First-principles data

1. pristine CaO(100) surface, reaction Ca* + HfCl4(g) → [1 Hf in Ca's place, with 2 Cl adsorbed]* + CaCl2(g) at a top Ca atom (originally bonded to 5 O), 1.37 nm² cell: ωB97M-V//r²SCAN+rVV10 (remark: not checked against measurements) conversion reaction energy -2.67 eV
2. clean Y2O3(111) slab with the bixbyite structure, reaction Y* + GeCl4(g) → [1 Ge in Y's place, with 1 Cl adsorbed]* + YCl3(g) at a top Y atom (originally bonded to 5 O), 1.94 nm² cell: HSE06-D3(BJ)//r²SCAN+rVV10 (remark: not checked against measurements) conversion reaction energy -0.58 eV
3. bare rutile GeO2(110), reaction Ge* + TiCl4(g) → [1 Ti in Ge's place]* + GeCl4(g) at a top Ge atom (originally bonded to 5 O), 1.43 nm² cell: HSE06-D3(BJ)//r²SCAN+rVV10 (remark: not checked against measurements; sensitive to the slab's thickness) conversion reaction energy -0.84 eV
4. amorphous SiO2 at a free-OH density of 1.4 nm⁻², reaction Si* + 2 BBr3(g) → [2 B in Si's place, with 2 Br adsorbed]* + SiBr4(g) at a top Si atom (originally bonded to 4 O), 1.45 nm² cell: HSE06-D3(BJ)//r²SCAN+rVV10 (remark: not checked against measurements; a state may be metastable; another Si also takes a fifth neighbour, which the equation doesn't show; one patch of a glass that a learned potential made; the site is in a strained three-membered ring; the surface is metastable, as it has a lower form) conversion reaction energy -3.57 eV